Calculated properties

1. the gas-phase abstraction Nb(CH3)3Cl2 + Cl → Nb(CH2)(CH3)2Cl2 + HCl: ωB97X-D3(BJ) length of the first reactant's carbon–hydrogen bond undergoing reaction 1.10 Å, C–H Mayer bond order in the first reactant (reacting bond) 0.92, q(Nb) (Hirshfeld, reactant 1) 0.79 e, Hirshfeld charge q(C) at the first reactant's reaction site -0.28 e
2. reactant complex of the gas-phase abstraction Ti(CH3CH(CH3)O)4 + H → Ti(CH3CH(CH3)O)3(CH3C(CH3)O) + H2, doublet: ωB97X-D3(BJ) r_C–H (bond cleaved in the reaction) 1.11 Å, Mayer bond order of the C–H bond broken in the reaction 0.93, hydrogen–hydrogen distance for the bond formed by the reaction 3.84 Å, H–H Mayer bond order (bond formed in the reaction) 0.00
3. gas-phase abstraction Ru(C2H5)Cp(CO)2 + O → Ru(C2H4)Cp(CO)2 + OH: ωB97X-D3(BJ) length of the first reactant's carbon–hydrogen bond undergoing reaction 1.10 Å, C–H Mayer bond order in the first reactant (reacting bond) 0.97, q(Ru) (Hirshfeld, reactant 1) 0.33 e, Hirshfeld charge q(C) at the first reactant's reaction site -0.14 e
4. reactant complex of the gas-phase abstraction Ir(EtCp)(CO)2 + O → Ir(cyclo[C(CHCH3)CHCHCHCH])(CO)2 + OH, triplet: ωB97X-D3(BJ) r_C–H (bond cleaved in the reaction) 1.10 Å, Mayer bond order of the C–H bond broken in the reaction 0.93, d(O–H) for the bond formed by the reaction 2.58 Å, Mayer bond order of the O–H bond formed in the reaction 0.00